reaction Mo(N(CH3)2)* + O* → Mo(CH3NCH2)* + OH* on Mo(321); r2SCAN+rVV10//rev-vdW-DF2 (remark: this method puts whole depositions too far uphill); surface reaction energy ΔE, each adsorbate in its own cell -0.01 eV
Ru(C2H5)Cl(CO)3* → RuCl(CO)3* + C2H5* on Ru(0001); rev-vdW-DF2 (remark: this method puts whole depositions too far uphill; a ligand is bound by another atom than usual); surface reaction energy ΔE, each adsorbate in its own cell -0.71 eV
a-SiO2 with an OH site density of 4.1 sites/nm², reaction O-H* + HfCp(NMe2)3 → O-Hf(C5H5)(NMe2)2* + HNMe2 (HfCp(NMe2)3 = (cyclopentadienyl)tris(dimethylamido)hafnium) at a full inhibitor layer of methanesulfonic acid (bound by MeSO3H + OH* → CH3SO3* + H2O; 3.4 per nm²), less one molecule per cell,, 1.45 nm² supercell; rev-vdW-DF2//r2SCAN+rVV10 (remark: not checked against measurements; a spectator ligand has slipped on or left its metal; one patch of a glass that a learned potential made; the slab has a lower form); reaction energy from the separated reactants to the adsorbed products -0.20 eV